compound & space group & method & result \\
\hline
Ir8 V1 & No. 139 & Eliashberg theory (on r2SCAN's linear response, with PBEsol's spin-orbit correction) & twice the first moment of the Eliashberg function α²F(ω) 178 meV²; α²F-weighted log-average phonon energy from r2SCAN, including any correction for SOC 17.6 meV \\
Cu1 Ni2 Sc2 & No. 71 & DFT-r2SCAN & twice the first moment of the Eliashberg function α²F(ω) 124.4 meV²; α²F-weighted log-average phonon energy from r2SCAN, including any correction for SOC 17.0 meV \\
Nb2 S1 Te2 & No. 11 & Eliashberg theory (on r2SCAN's linear response, with PBEsol's spin-orbit correction) & twice the first moment of the Eliashberg function α²F(ω) 181 meV²; α²F-weighted log-average phonon energy from r2SCAN, including any correction for SOC 12.2 meV \\
I3 La4 Sn2 & No. 164 & DFT-r2SCAN & twice the first moment of the Eliashberg function α²F(ω) 34.9 meV²; logarithmic average phonon frequency ω_log in r2SCAN 9.2 meV \\
Li1 Pt7 & No. 225 & Eliashberg theory (on r2SCAN's linear response, with PBEsol's spin-orbit correction) & twice the first moment of the Eliashberg function α²F(ω) 89 meV²; α²F-weighted log-average phonon energy from r2SCAN, including any correction for SOC 12.1 meV \\
Ni3N & P6322 & DFT-r2SCAN & twice the first moment of the Eliashberg function α²F(ω) 345 meV²; α²F-weighted log-average phonon energy from r2SCAN, including any correction for SOC 23.0 meV \\
Ba5YO6 & C2/m & DFT-r2SCAN & twice the first moment of the Eliashberg function α²F(ω) 194 meV²; α²F-weighted log-average phonon energy from r2SCAN, including any correction for SOC 18.0 meV \\
NaBa2O & Cmme & DFT-r2SCAN & twice the first moment of the Eliashberg function α²F(ω) 32 meV²; α²F-weighted log-average phonon energy from r2SCAN, including any correction for SOC 8.4 meV \\